Simulation summary

half-monolayer (2×1) phase of O in triply coordinated sites on Mo(110), surface Mo atom (bonded to O and 10 Mo, and to C of the adsorbate; 1.1 Å below the adsorbate-free surface's top heavy atom; one of 3 alike) beside intact adsorbed C2H4, adsorbed at a surface density of 0.89 × 10¹⁴ per cm² by RPBE ΔSCF on r2SCAN+rVV10 geometries (remark: a bond of the surface opens) => core-level Mo 3d5/2 binding energy (from the Fermi level, calibrated to one measured line) 228.05 eV, core-level Mo 3d5/2 binding-energy shift (relative to the substrate's own line) 0.15 eV